ordered Sn₀.₅Si₀.₅O₂ [Cmmm]; GGA-PBEsol; lattice parameter a: 6.276 Å; b-axis lattice constant: 6.437 Å; lattice parameter c: 2.956 Å
δ-WN [P-6m2]; GGA-PBEsol; lattice parameter a: 2.845 Å; lattice parameter c: 2.876 Å; vs experiment: a = 2.893, c = 2.826 Å (hexagonal, WC type (Bh), possibly oxygen-containing)
Au [Fm-3m]; GGA-PBE; lattice parameter a: 4.156 Å; vs experiment: a = 4.07 Å (face-centered cubic, 293 K, printed as angstrom, possibly old kX scale)
ordered Mg₀.₂₅Zn₀.₇₅O [P3m1], substitutional gold on the magnesium site, 1 in every 4 substituted; GGA-PBE; lattice parameter a: 3.292 Å; lattice parameter c: 10.74 Å; ⟨d⟩ from the doped site to its 4 NNs: 2.249 Å; per-atom volume change ΔV/V0: 2.055 %
ordered Zn₀.₂Cd₀.₈Se [Cm]; GGA-PBE; lattice parameter a: 7.470 Å; b-axis lattice constant: 4.321 Å; lattice parameter c: 17.86 Å; mass per unit volume: 5.293 g cm⁻³; avg. NN distance rNN: 2.622 Å; average distance between Zn and its 4 nearest neighbours: 2.561 Å
TiH [Fm3̄m], substitutional iron on the titanium site, 1 in every 16 substituted; r²SCAN; lattice parameter a: 4.155 Å; ⟨d⟩ from the doped site to its 6 NNs: 2.140 Å; per-atom volume change ΔV/V0: -1.755 %
Hf2SSe3 [P3m1], As substituting for S, 1 in 4; r2SCAN+D3(BJ); lattice parameter a: 3.720 Å; lattice parameter c: 12.12 Å; ⟨d⟩ from the doped site to its 3 NNs: 2.639 Å; per-atom volume change ΔV/V0: -0.662 %
alpha-Co [P6₃/mmc], substitutional nickel, 1 in every 36 substituted; GGA-PBEsol; lattice parameter a: 2.459 Å; lattice parameter c: 3.968 Å; ⟨d⟩ from the doped site to its 12 NNs: 2.450 Å; per-atom volume change ΔV/V0: 0.036 %
L11 PtPd; GGA-PBE; lattice parameter a: 2.788 Å; lattice parameter c: 13.71 Å; mass per unit volume: 16.26 g cm⁻³; avg. NN distance rNN: 2.788 Å; min. internuclear distance: 2.788 Å
TiSSe, sheet; GGA-PBEsol; lattice parameter a: 3.361 Å; avg. NN distance rNN: 2.461 Å; vertical height h between the lowest and highest atoms: 3.112 Å; average distance between Se and its 3 nearest neighbours: 2.577 Å
B20 CoSi, substitutional iron on the cobalt site, 1 in every 16 substituted; GGA-PBE; lattice parameter a: 4.431 Å; ⟨d⟩ from the doped site to its 13 NNs: 2.536 Å; per-atom volume change ΔV/V0: 0.146 %
Co2NiSi6 [I4/mmm]; GGA-PBE; lattice parameter a: 3.800 Å; lattice parameter c: 16.13 Å
WRuN₂ [P3m1]; GGA-PBE; lattice parameter a: 5.775 Å; lattice parameter c: 5.669 Å
TaNbO5 [Pm], Ru substituting for Ta, under +2.4% of biaxial strain in the (001) plane (on the ordered crystal's own axes), 1 in 4; GGA-PBEsol; lattice parameter a: 3.930 Å; b-axis lattice constant: 3.945 Å; lattice parameter c: 6.656 Å; ⟨d⟩ from the doped site to its 6 NNs: 1.954 Å; per-atom volume change ΔV/V0: -0.815 %
ordered W₀.₂₅Mo₀.₇₅S₁.₅Se₀.₅ [Cm], substitutional bismuth on the molybdenum site (site 3 of 3), 1 in every 6 substituted; r2SCAN+D3(BJ); lattice parameter a: 25.40 Å; b-axis lattice constant: 3.302 Å; lattice parameter c: 5.727 Å; ⟨d⟩ from the doped site to its 6 NNs: 2.654 Å; per-atom volume change ΔV/V0: 5.396 %
NaAgSn [P63/mmc], In substituting for Sn, 1 in 12; GGA-PBE; lattice parameter a: 4.996 Å; lattice parameter c: 6.390 Å; ⟨d⟩ from the doped site to its 11 NNs: 3.175 Å; per-atom volume change ΔV/V0: -0.157 %
Cd4SeTe3 [Cm]; r²SCAN; lattice parameter a: 16.89 Å; b-axis lattice constant: 4.566 Å; lattice parameter c: 7.888 Å; mass per unit volume: 5.625 g cm⁻³; avg. NN distance rNN: 2.753 Å; lattice parameter β (conventional cell): 117.8 °
ordered Cd₀.₅Zn₀.₅Se [P4̄m2]; GGA-PBEsol; lattice parameter a: 4.125 Å; lattice parameter c: 5.921 Å; mass per unit volume: 5.534 g cm⁻³; avg. NN distance rNN: 2.501 Å; average distance between Se and its 4 nearest neighbours: 2.541 Å
ZnAl2O4 spinel [Fd-3m]; GGA-PBEsol; lattice parameter a: 8.112 Å; mass per unit volume: 4.562 g cm⁻³; avg. NN distance rNN: 1.927 Å; average distance between Zn and its 4 nearest neighbours: 1.949 Å; vs experiment: a = 8.085 Å (gahnite, spinel, 299 K, X-ray diffraction), density = 4.6 g/cm³ (gahnite, cubic spinel, mineral, specific gravity)
MgZnTe2 [Cm]; GGA-PBE; lattice parameter a: 14.86 Å; b-axis lattice constant: 4.473 Å; lattice parameter c: 7.804 Å; lattice parameter β (conventional cell): 99.82 °
WRu [P6̄m2]; GGA-PBEsol; lattice parameter a: 2.755 Å; lattice parameter c: 4.423 Å
GaBSb2 [R3m]; GGA-PBE; lattice parameter a: 4.044 Å; lattice parameter c: 20.20 Å; mass per unit volume: 5.643 g cm⁻³; avg. NN distance rNN: 2.397 Å; min. internuclear distance: 2.289 Å
MnFe₃ [C2/m]; LDA; lattice parameter a: 7.954 Å; b-axis lattice constant: 2.396 Å; lattice parameter c: 4.152 Å; mass per unit volume: 9.485 g cm⁻³; avg. NN distance rNN: 2.392 Å; lattice parameter β (conventional cell): 100.0 °
Zr2Ti3N5 [C2/m]; GGA-PBE; lattice parameter a: 10.33 Å; b-axis lattice constant: 3.118 Å; lattice parameter c: 7.624 Å
ordered Hf₀.₅Ti₀.₅O₂ [I4₁/amd]; GGA-PBE (remark: doubtful); lattice parameter a: 6.797 Å
MgAgSb [I4̄m2], substitutional sulfur on the antimony site, +1.2% biaxial strain in the (001) plane, 1/8 doping; GGA-PBEsol; lattice parameter a: 4.631 Å; lattice parameter c: 6.301 Å; ⟨d⟩ from the doped site to its 4 NNs: 2.763 Å; per-atom volume change ΔV/V0: -1.067 %
PtAs₂ [P3̄m1]; GGA-PBE; lattice parameter a: 3.638 Å; lattice parameter c: 4.972 Å; mass per unit volume: 10.05 g cm⁻³; avg. NN distance rNN: 2.549 Å; min. internuclear distance: 2.549 Å; vs experiment: PtAs2 (sperrylite, Pa-3): density = 10.58 g/cm³ (natural crystal)
C11b WSi₂, substitutional niobium on the tungsten site, -0.5% biaxial strain in the (001) plane, 1/9 doping; GGA-PBEsol; lattice parameter a: 3.188 Å; lattice parameter c: 7.876 Å; ⟨d⟩ from the doped site to its 10 NNs: 2.618 Å; per-atom volume change ΔV/V0: 0.551 %
CoNi₂Si₆ [Immm], substitutional manganese on the cobalt site, 1 in every 4 substituted; r²SCAN; lattice parameter a: 3.774 Å; b-axis lattice constant: 5.355 Å; lattice parameter c: 11.36 Å; ⟨d⟩ from the doped site to its 8 NNs: 2.302 Å; per-atom volume change ΔV/V0: 0.498 %
In₂Sn [C2/m]; GGA-PBEsol; lattice parameter a: 5.687 Å; b-axis lattice constant: 3.328 Å; lattice parameter c: 8.137 Å; mass per unit volume: 7.516 g cm⁻³; avg. NN distance rNN: 3.284 Å; lattice parameter β (conventional cell): 92.05 °
hexagonal Gd2O3 [P-3m1]; GGA-PBEsol; lattice parameter a: 3.702 Å; lattice parameter c: 5.835 Å; mass per unit volume: 8.691 g cm⁻³; avg. NN distance rNN: 2.297 Å; min. internuclear distance: 2.227 Å; vs experiment: Gd2O3 (Ia-3): density = 7.407 g/cm³ (291 K, pycnometry)
Ga2SeS [C2/m]; PBE+D3(BJ); lattice parameter a: 32.12 Å; b-axis lattice constant: 3.692 Å; lattice parameter c: 6.385 Å; mass per unit volume: 4.472 g cm⁻³; avg. NN distance rNN: 2.390 Å; lattice parameter β (conventional cell): 100.8 °